* CuMnSeTe (Cm), neutral manganese vacancy, 32-atom cell: GGA-PBEsol DOS within ~0.4 eV of EF 0.606 states/eV per atom, spin polarisation of the electronic states near the Fermi level 8.89 %, total magnetic moment per cell 3.752 Bohr magnetons, largest atomic spin magnetic moment 3.956 Bohr magnetons
* Sc4AsTe3 (I4/mmm): LDA DOS within ~0.4 eV of EF 0.626 states/eV per atom
* Ti5VAu2 (P-4m2), neutral Au vacancy, 32-atom cell: GGA-PBEsol DOS within ~0.4 eV of EF 1.085 states/eV per atom, spin polarisation of the electronic states near the Fermi level -0.20 %, total magnetic moment per cell 0.710 Bohr magnetons, largest atomic spin magnetic moment 0.382 Bohr magnetons
* ZrClBr2 (Cmcm): vdW-DF2 (remark: doubtful: the cell's symmetry or starting geometry may have kept it from a lower structure) DOS within ~0.4 eV of EF 0.846 states/eV per atom
* tantalum disilicide (TaSi2) (P3_212), tantalum-site molybdenum, 1 in 9: GGA-PBEsol DOS within ~0.4 eV of EF 0.303 states/eV per atom
* diniobium carbide (Nb2C) (Pnma), niobium-site lead (site 2 of 2), 1 in 16: GGA-PBEsol DOS within ~0.4 eV of EF 0.471 states/eV per atom
* VNiP (P-62m), neutral vanadium on the phosphorus site (9-fold site), 27-atom cell: SCAN+rVV10 DOS within ~0.4 eV of EF 0.874 states/eV per atom
* CuPAsN (C2): r²SCAN DOS within ~0.4 eV of EF 0.048 states/eV per atom, mixing enthalpy with respect to I-42d CuPN2 and I-42d CuPAs2 211.1 meV atom⁻¹
* Mn2FePt2Ni7 (Cmmm), neutral Mn vacancy, 24-atom cell: HSE06 (remark: doubtful: the cells may be in different spin or electronic states, so their differences needn't come from the stated change) DOS within ~0.4 eV of EF 0.301 states/eV per atom, spin polarisation of the electronic states near the Fermi level -28.83 %, total magnetic moment per cell 32.13 Bohr magnetons
* Mo3VSe7Te (Cm), selenium-site iodine (site 3 of 5), 1 in 28: r2SCAN+SOC DOS within ~0.4 eV of EF 0.365 states/eV per atom
* Ti3CrC4 (R-3m): HSE06 DOS within ~0.4 eV of EF 0.201 states/eV per atom, spin polarisation of the electronic states near the Fermi level 50.20 %, largest atomic spin magnetic moment 2.176 Bohr magnetons
* GeSi3C (Cm), neutral carbon vacancy (next to 1 Ge and 3 Si), 40-atom cell: r²SCAN DOS within ~0.4 eV of EF 0.138 states/eV per atom
* AuIn2 (P31m), gold-site platinum (site 1 of 2), 1 in 9: HSE06 DOS within ~0.4 eV of EF 0.339 states/eV per atom
* Co11IrPd12 (P3m1): BEEF-vdW DOS within ~0.4 eV of EF 1.096 states/eV per atom, spin polarisation of the electronic states near the Fermi level -59.96 %, largest atomic spin magnetic moment 1.981 Bohr magnetons
* Ni14GaAl (P4/mmm), neutral nickel vacancy (site 4 of 5), 32-atom cell: GGA-PBEsol DOS within ~0.4 eV of EF 1.334 states/eV per atom, spin polarisation of the electronic states near the Fermi level -39.63 %, total magnetic moment per cell 10.63 Bohr magnetons, largest atomic spin magnetic moment 0.568 Bohr magnetons
* Au3Ag7Zn (P3), Cu substituting for Au, 1 in 9: BEEF-vdW (remark: doubtful) DOS within ~0.4 eV of EF 0.254 states/eV per atom
* NbVSi (Pnma): HSE06 DOS within ~0.4 eV of EF 0.314 states/eV per atom
* Ca5GaGe2 (I4/mcm), Si substituting for Ge, 1 in 8: HSE06 DOS within ~0.4 eV of EF 0.489 states/eV per atom
* NbIr3 (Pm-3m), V substituting for Ir, 1 in 24: GGA-PBEsol DOS within ~0.4 eV of EF 0.503 states/eV per atom
* YRuP (P-62m): r2SCAN+rVV10 DOS within ~0.4 eV of EF 0.298 states/eV per atom
* Zr6RuBi2 (P31m): vdW-DF2 DOS within ~0.4 eV of EF 0.959 states/eV per atom
* Nb2VRh (P4_2/mmc), vanadium-site tungsten, 1 in 8: GGA-PBEsol DOS within ~0.4 eV of EF 1.027 states/eV per atom
* Ta3Nb4N7 (I4/mmm), nitrogen-site boron (site 4 of 4), 14.3% B: vdW-DF-cx DOS within ~0.4 eV of EF 0.397 states/eV per atom
* SrYGa (P4/nmm): TASK DOS within ~0.4 eV of EF 0.196 states/eV per atom
* TaCoRu (Imma): r²SCAN DOS within ~0.4 eV of EF 1.241 states/eV per atom
* TiVW4N6 (Pm): GGA-PBEsol DOS within ~0.4 eV of EF 0.422 states/eV per atom
* dizirconium carbide (Zr2C) (C2/m), carbon-site sulfur, 1 in 12: r²SCAN DOS within ~0.4 eV of EF 0.580 states/eV per atom
* Li10ZnAgCu2 (C2): optPBE-vdW DOS within ~0.4 eV of EF 0.363 states/eV per atom
* TiNb5Mo6 (Immm), neutral molybdenum vacancy (next to 7 Nb and 1 Ti), 24-atom cell: HSE06 DOS within ~0.4 eV of EF 0.794 states/eV per atom
* YCu4Ga6 (P-6m2): vdW-DF-cx DOS within ~0.4 eV of EF 0.309 states/eV per atom
* MoPt3Ni3 (P6_3/m): vdW-DF2 DOS within ~0.4 eV of EF 0.986 states/eV per atom
* TaNb4Si3 (C2/c), neutral niobium on the tantalum site, 32-atom cell: HSE06 DOS within ~0.4 eV of EF 0.412 states/eV per atom